DFT results

Q: What does DFT-HSE06 give for the (001) surface of LiFeSn2O6 (C2/c) (11.0 Å film) (remark: not the ground state)?
A: The computed electronic band gap is 2.61 eV.

Task: estimate the HSE12 result for CsAu2P (#63).
Answer: computed electronic band gap 1.86 eV

Q: What does DFT-HSE06 give for a slab cut parallel to the (11-20) plane of IrCo2Ni (approximately 8 Å thick, with Rh on the outermost Co sites)?
A: The computed electronic band gap is 0.00 eV.

Task: estimate the DFT-HSE06 result for Si8Ge5CSn2 (#6).
Answer: computed electronic band gap 0.00 eV

Task: estimate the HISS result for a Hg2Zn3Se2Te3(11-20) slab (#160) (d_slab = 4.3 Å).
Answer: computed electronic band gap 2.79 eV

Task: estimate the DFT (LDA) result for a Cd5S2Te3(100) slab (#44) (d_slab = 6.6 Å).
Answer: computed electronic band gap 1.54 eV

Q: What does DFT-HSE06 give for nadorite (PbSbO2Cl)?
A: The computed electronic band gap is 2.77 eV.

Task: estimate the HSEsol+SOC result for a slab cut parallel to the (100) plane of W5Mo4 (slab thickness of about 9 Å).
Answer: computed electronic band gap 0.00 eV

Task: estimate the DFT-r2SCAN result for a LaScRhSi2(100) slab (#119) (d_slab = 8.3 Å).
Answer: computed electronic band gap 0.00 eV

Task: estimate the PBEsol+DMFT result for a CrMo3C2N2(11-20) slab (#156) (d_slab = 4.2 Å).
Answer: computed electronic band gap 0.00 eV

Q: What does PBEsol+U give for an InVO4-V(001) slab (d_slab = 4.9 Å)?
A: The computed electronic band gap is 2.82 eV.

Task: estimate the PBEsol+DMFT result for Y8FeSb3Te3Se (#166).
Answer: computed electronic band gap 0.00 eV

Q: What does r2SCAN+D3(BJ)-ATM give for a Ga5AlP4As2(010) slab (#8) (d_slab = 5.8 Å)?
A: The computed electronic band gap is 0.71 eV.

Q: What does HSE06+D3(BJ) give for VTe5 (#63)?
A: The computed electronic band gap is 0.00 eV.

Task: estimate the DFT-HSE06 result for Fe3Co (#129).
Answer: computed electronic band gap 0.00 eV

Task: estimate the HISS result for a BaMg2Bi2(101) slab (#139) (d_slab = 13.2 Å).
Answer: computed electronic band gap 1.23 eV

Q: What does HISS give for the (110) surface of Mo8Ru (I4/mmm) (13.2 Å film)?
A: The computed electronic band gap is 0.00 eV.

Q: What does HISS give for Mg4Cd5HgTe10 (#21)?
A: The computed electronic band gap is 2.25 eV.

Task: estimate the TM result for the (010) surface of CaZnAs (C2/m) (4.2 Å film).
Answer: computed electronic band gap 0.30 eV

Task: estimate the r2SCAN+rVV10 result for a Ca4PdAg(101) slab (#124) (d_slab = 9.5 Å).
Answer: computed electronic band gap 0.00 eV

Task: estimate the DFT-HSE06 result for a SnGeSi4(100) slab (#119) (H-terminated 8.0 Å slab).
Answer: computed electronic band gap 1.47 eV

Task: estimate the DFT-HSE06 result for a BaAg2Sb2(110) slab (#129) (d_slab = 7.2 Å).
Answer: computed electronic band gap 0.00 eV

Q: What does PBEsol+D3(BJ) give for AsO2 (#62)?
A: The computed electronic band gap is 3.83 eV.

Q: What does DFT-HSE06 give for the (110) surface of Au7Ag2In2 (C2/m) (12.4 Å film)?
A: The computed electronic band gap is 0.00 eV.